- Wulff shape of non-polar orthorhombic (Pbcn) Hf0.5Zr0.5O2, with water at a chemical potential of -1.5 eV from a free molecule's energy at 0 K, built from the faces (001), (010), (011), (100), (101), (110), (111): r²SCAN+rVV10 (remark: not checked against measurements) area share of the (101) faces 0.0 %